DFT results

vacuum-separated Hf0.5Zr0.5O2 (001) slab containing 6 cation layers and constructed from the monoclinic structure (space group P21/c), layered Hf/Zr ordering, 1 adsorbed H2O per face, 27 Å² surface cell; one-shot HSE06 on r2SCAN+rVV10 orbitals and geometries (remark: not checked against measurements; sensitive to the arrangement of H; the k-mesh can miss a band edge); surface ionization potential on the side where the vacuum level lies higher 7.89 eV; ionization potential (IP) at the face with the lower vacuum level 7.79 eV; χ (face with higher E_vac) 2.28 eV; electron affinity (EA) on the lower-vacuum-level side 2.18 eV; calculated electronic band gap (counting any surface states) 5.61 eV